formula & system & functional & remark & result \\
\hline
OH/Al3Ti(110) adlayer system with Al termination & supercell area of 1.4 nm² & optB88-vdW//rev-vdW-DF2 & not checked against measurements & mean formation energy per adsorbate (0.7 per nm², against H2O(g) and H2(g)) -1.36 eV \\
ZnEt2 adsorbed on TiN(111), with a full layer of NH in the places of the next N & associative (non-dissociative) adsorption at 0.68 nm⁻² & r2SCAN+rVV10 & an idealized termination & shortest nonbonded distance from adsorbate Zn to surface H 2.67 Å \\
Er-doped polar orthorhombic HfO2 (Pca2₁) with Er on 6.25% of cation sites and charge-compensating vacancies on 1.56% of O sites & (001) film, -2% biaxial strain, one Hf30Er2O63 SQS & PBEsol & not checked against measurements & mean static permittivity (at fixed strain) 20.8; static permittivity normal to the film (at fixed strain) 22.2; mean optical permittivity 5.09; static permittivity along the long axis a (at fixed strain) 18.4; static permittivity along b (at fixed strain) 21.9; static permittivity along the polar axis c (at fixed strain) 22.2 \\
bare Ru(0001) & inhibitor layer of (diethylamino)trimethylsilane (bound by SiMe3(NEt2) → SiC7H18N* + ½ H2), 1.57 nm² cell & r2SCAN+rVV10 & this method missed its lab check on layers' densities and losses & saturation coverage (until sites run out or further molecules gain over 1.0 eV less than the first) 1.9 molecules per nm² \\
the reactant complex of the gas-phase protolysis GaF3 + HCOOH → Ga(HCOO)F2 + HF & singlet & ωB97X-D3(BJ) & - & Ga-F distance (bond that the reaction breaks) 1.82 Å; Ga-F Mayer bond order (bond that the reaction breaks) 0.76; H-O distance (bond that the reaction breaks) 1.02 Å; H-O Mayer bond order (bond that the reaction breaks) 0.83; Ga-O distance (bond that the reaction forms) 1.97 Å; Ga-O Mayer bond order (bond that the reaction forms) 0.54 \\
parallel bilayer of HfS2 sliding from AbC AbC to AbC BcA stacking & sites labeled bottom to top, uppercase for anions and lowercase for cations & optB86b-vdW & not checked against measurements & lattice constant (fixed at the lone layer's) 3.612 Å \\
appearance of Cl⁺ from gaseous TaFCl under electron impact (co-products: TaF + 2 e⁻) & - & CCSD(T)//ωB97X-D3(BJ) & not checked against measurements; a ground state's spin is unsure; spin-contaminated & thermochemical threshold energy at 0 K 17.75 eV \\
rutile GeO2 & V_O–Si_Ge pair, charge state +2 & r2SCAN & such values missed their lab check & initial-state O 1s binding-energy shift from the perfect crystal (mean over 4 atoms 1.9 Å from the defect's centre) 0.79 eV; initial-state O 1s binding-energy shift from the perfect crystal (one atom 2.8 Å from the defect's centre) 1.01 eV; initial-state Ge 2p binding-energy shift from the perfect crystal (mean over 2 atoms 2.9 Å from the defect's centre, the lower in value of 2 sorts there) 0.70 eV; initial-state Ge 2p binding-energy shift from the perfect crystal (mean over 2 atoms 2.9 Å from the defect's centre, the higher in value of 2 sorts there) 1.08 eV; initial-state O 1s binding-energy shift from the perfect crystal (mean over 2 atoms 3.1 Å from the defect's centre) 0.81 eV; initial-state O 1s binding-energy shift from the perfect crystal (mean over 4 atoms 3.3 Å from the defect's centre, the lower in value of 2 sorts there) 0.81 eV \\